First-principles data

r²SCAN+SOC predicts that the neutral v_Ba defect in Ba4Pd3 (I-43d, No. 220) (calculated in a cell of 28 atoms) has a density of states within about 0.4 eV of the Fermi energy of 0.504 states/eV per atom.
r²SCAN+SOC predicts that Ti7BiGa4N4 (Cm, No. 8) (close dopant pair) has a density of states within about 0.4 eV of the Fermi energy of 0.446 states/eV per atom and a pair interaction energy E_int (negative values indicate attraction) of -3.416 eV.
SevenNet-0 (machine-learned potential) gives a (001)-oriented MgSc6Ir5 surface (Immm, No. 71) (6.9 Å thick layer) a surface energy of 1.37 J/m².
PET-OMat-S (machine-learned potential) predicts that K2MnI2Cl4 (I4/mmm) has a cell volume per atom of 32.0 Å³/atom.
r²SCAN predicts that the (110) surface of Sc5FeZn4 (P4/mmm) (9.1 Å film) (remark: doubtful) has a surface energy of 1.32 J/m².
r²SCAN predicts that RhGa4Al (I4/mcm, No. 140) has an incompressibility of 103 GPa.
r²SCAN predicts that the Li_Mg defect in MgRuIrGe (F-43m, No. 216) (1 in every 8 substituted) has a cell parameter a of 6.037 Å, an average of the 8 shortest interatomic distances from the doping site of 2.588 Å and a ΔV_atom/V_atom of -0.938 %.
HSE12 gives the (100) surface of LaAg2Sn2 (I4/mmm) (9.0 Å film) (remark: doubtful: it includes the strain energy of another functional's geometry) a surface energy of 1.11 J/m².
HSE predicts that ordered Ta0.5Nb0.5Co (P2_1/m, No. 11) (remark: doubtful: it includes the strain energy of another functional's geometry) has a formation energy from the elements of 0.07 eV/atom.
r²SCANh gives LaInSe2 (R-3m) a calculated VBM–CBM gap of 1.84 eV.
r²SCAN predicts that a (001)-oriented D011 NiAl3 surface (7.2 Å thick layer) has an E_vac − E_F of 4.17 eV.
r²SCAN predicts that a neutral Sb vacancy in Ba5Ga2Sb (Fmmm) (32-atom cell) has an average outward relaxation of the first-neighbor shell around the defect of 0.051 Å and a maximum atomic displacement in the host lattice of 0.251 Å.
r²SCAN predicts that Mg2ZrPt3 (P-3m1) has a cell parameter a of 4.578 Å and a lattice parameter c of 11.12 Å.
HSE predicts that the neutral v_Ba defect in infinite-layer BaCuO2 (32-atom supercell, referenced to the pure elements) (remark: doubtful: it includes the strain energy of another functional's geometry) has an E_f of 7.75 eV.
GGA-PBEsol predicts that CdIn4Sn4 (Cm, No. 8) has a density of states within about 0.4 eV of the Fermi energy of 0.479 states/eV per atom.
GGA-PBEsol gives the (10-10) surface of Zr3RhGa5 (P-62m) (17.2 Å film) a density of states within about 0.2 eV of the Fermi energy of 0.335 states/eV per atom.
TASK gives the (001) surface of Na3BrI2 (Immm) (13.3 Å film) an ionisation energy of 6.14 eV.
r²SCAN predicts that a (100)-oriented ThCuPO surface (P4/nmm, No. 129) (11.6 Å thick layer) has an E_vac − E_F of 3.21 eV.
HSE gives a (100) film of CsRbCaCl4 (about 8 Å thick, with Cd for the outermost Ca) a calculated VBM–CBM gap of 4.37 eV.
GGA-PBEsol predicts that a (001)-oriented scheelite-type TmVO4 surface (5.5 Å thick layer) has a net magnetization of 0.33 Bohr magnetons per atom.
HSE predicts that a (001)-oriented LuVO3 perovskite surface (7.7 Å thick layer) (remark: doubtful: it includes the strain energy of another functional's geometry) has a surface energy of 1.61 J/m².
rMGGAC gives Mg2HfPb (P4/mmm, No. 123) a density of states within about 0.4 eV of the Fermi energy of 0.429 states/eV per atom.
GGA-PBEsol gives the neutral v_Ir defect (site 3 of 3) in La2Ir4AsP3 (P-4m2, No. 115) (30-atom supercell, referenced to the pure elements) an E_f of 1.25 eV.
PET-OMAD-S (machine-learned potential) gives a (100)-oriented IrPdGe2 surface (Pmn2_1, No. 31) (10.9 Å thick layer) a surface energy of 1.64 J/m².